Simulation summary

The reaction Al-N + H2 → Al-H + H-N of one molecule with one Al-N bond in vitreous AlN (attack on the Al of one AlN4 unit, at a 1.79 Å bond selected for a low-lying product, leaving N shared by 3 Al at 107° and 136° to that bond) was studied in transition-state theory on r2SCAN+rVV10 (remark: not checked against measurements; a learned potential made the glass; may be several orders of magnitude too high; the search is unsure in glasses with a metal; the attacked bond doesn't fully break; no tunnelling or back reaction), where its log10 of the rate constant in s⁻¹ (once the molecule is beside the bond, 25 °C) equals 4.8 and its log10 of the rate per bond in s⁻¹ (in equilibrium with the gas at 1 bar, 25 °C) equals -24.6.